First-principles data

According to RPBE + defect scattering theory, Zr2Si (I4/mcm) (remark: not checked against measurements) has a residual resistivity per at.% excess Si in the dilute limit, with Si_Zr antisite defects of 30.5 μΩ·cm.